Calculated properties

formula	case	functional	remark	vacuum-level shift upon adsorption (vs. the adsorbate-free surface) [eV]
α-cristobalite SiO2(101) with 4.9 single silanols per nm²	adsorbed product of the step O-MoOCl3* + H2O → O-MoOCl2(OH)* + HCl (earlier: MoOCl4 binds at O-H and loses Cl as HCl), coverage 0.61 per nm²	r²SCAN on r²SCAN+rVV10 geometries	the product may have lower forms	0.42
a-InGaZnO<sub>4</sub> (6.9 OH/nm²)	intact adsorbed MoF6, θ = 0.86 nm⁻²	r²SCAN on r²SCAN+rVV10 geometries	one small patch, and a learned potential made the glass; the surface is metastable, as it has a lower form; at best metastable, as a reacted form is lower; a bond of the surface opens	1.17
hydroxylated anatase TiO2(001), with 4.7 terminal OH per nm²	intact adsorbed EtSH, coverage 0.78 per nm²	r²SCAN on r²SCAN+rVV10 geometries	the real surface's full reconstruction is left out	-0.48
hydroxylated monoclinic HfO2(-111), with 2.3 terminal OH and 2.3 bridging OH per nm²	intact adsorbed N2H4, coverage 0.76 per nm²	r²SCAN on r²SCAN+rVV10 geometries	-	-0.53
AlN(10-10), with one F on each top Al and one H on each top N	intact adsorbed HfCl4, θ = 1.08 nm⁻²	r²SCAN on r²SCAN+rVV10 geometries	-	0.85
a-Al<sub>2</sub>O<sub>3</sub> (7.2 OH/nm²)	intact adsorbed WOCl4, θ = 0.90 nm⁻²	r²SCAN on r²SCAN+rVV10 geometries	one small patch, and a learned potential made the glass; the surface is metastable, as it has a lower form; a bond of the surface opens	0.76
bare β-Si3N4(0001)	intact adsorbed HNMe2, coverage 0.67 per nm²	r²SCAN on r²SCAN+rVV10 geometries	the surface is metastable, as it has a lower form	-0.83
bare Ge(100) p(2×2) surface with tilted dimers	reacted GaMe3 (split into C2H6Ga (on Ge) and CH3 (on Ge)), θ = 0.78 nm⁻²	r²SCAN on r²SCAN+rVV10 geometries	other products may be lower	-0.43
bare GaAs(110)	reacted SiCl4 (split into Cl3Si (on As) and Cl (on Ga)), coverage 0.74 per nm²	r²SCAN on r²SCAN+rVV10 geometries	other products may be lower	0.19
bare Si(100) p(2×2) surface with tilted dimers	intact adsorbed C2H2, θ = 0.85 nm⁻²	r²SCAN on r²SCAN+rVV10 geometries	-	-0.37
pristine GaN (10-10) facet	reacted HF (split into F (on Ga) and H (on N)), θ = 1.01 nm⁻²	r²SCAN on r²SCAN+rVV10 geometries	other products may be lower	0.46